Calculated properties

According to r2SCAN meta-GGA, Hf solute at the Σ9(114)[1-10] STGB in bcc Mo (segregation site: most compressed Mo, boundary area per solute atom = 0.84 nm²) (remark: this method missed its lab check) has a dopant or impurity segregation energy, bulk Mo substitutional site as zero (negative if trapped) of 0.81 eV.